Compound & Space group & Case & Functional & Remark & Result \\
\hline
MnCoPd2 & Pmmm & +1% [001] uniaxial strain & MACE-MPA-0 (machine-learned potential) & - & total energy per atom referenced to zero strain 0.707 meV per atom; uniaxial stress (+ tensile, − compressive) 1.547 GPa \\
Ta2W2CN & P2/m & +0.75% [100] uniaxial strain & MACE-MPA-0 (machine-learned potential) & - & total energy per atom referenced to zero strain 0.684 meV per atom; uniaxial stress (+ tensile, − compressive) 2.304 GPa \\
cubic BaSnO3 & Pm-3m & -1.2% (110) biaxial strain & PBE & - & total energy per atom referenced to zero strain 4.099 meV per atom; average in-plane stress (tensile positive) -3.666 GPa \\
CsAg3O2 & P-3m1 & ε_biax = +1.6% in the (0001) plane, all other strains zero & PBE & - & total energy per atom referenced to zero strain 1.506 meV per atom; average in-plane stress (tensile positive) 0.578 GPa \\
CaCdPb & P-62m & +2% [1-100] uniaxial strain & MACE-MPA-0 (machine-learned potential) & - & total energy per atom referenced to zero strain 1.138 meV per atom; uniaxial stress (+ tensile, − compressive) 0.637 GPa \\
rhombohedral Bi2Se3 & - & ε_biax = +2% in the (0001) plane, all other strains zero & PBE+D3(BJ) & - & total energy per atom referenced to zero strain 7.364 meV per atom; average in-plane stress (tensile positive) 2.031 GPa \\
ordered ZnS0.5Se0.5 & P3m1 & +0.8% (0001) biaxial strain & PET-OMat-S (machine-learned potential) & - & total energy per atom referenced to zero strain 1.157 meV per atom; average in-plane stress (tensile positive) 1.028 GPa \\
BaPbTi2O6 & P4/mmm & +1% (110) biaxial strain & PBE & - & total energy per atom referenced to zero strain 2.552 meV per atom; average in-plane stress (tensile positive) 3.257 GPa \\
Ag2S & Cmcm & -2.4% (100) biaxial strain & MACE-MPA-0 (machine-learned potential) & doubtful: it relaxed to a cell whose proportions differ from the given one's by over 8% & total energy per atom referenced to zero strain 1.086 meV per atom; average in-plane stress (tensile positive) -0.215 GPa \\
IrPt2Ni5Si8 & Pm & ε_biax = +2.4% in the (001) plane, all other strains zero & PET-MAD-S 1.6 (machine-learned potential) & - & total energy per atom referenced to zero strain 14.77 meV per atom; average in-plane stress (tensile positive) 8.852 GPa \\
Y3TlZnP4 & P-43m & under uniaxial strain of +1.6% in the [111] direction, other dimensions fixed & SevenNet-0 (machine-learned potential) & - & total energy per atom referenced to zero strain 1.201 meV per atom; uniaxial stress (+ tensile, − compressive) 0.809 GPa \\
Hf2ZrNbO8 & Pmm2 & +0.75% uniaxial strain along [100] & PBE & - & total energy per atom referenced to zero strain 0.434 meV per atom; uniaxial stress (+ tensile, − compressive) 1.742 GPa \\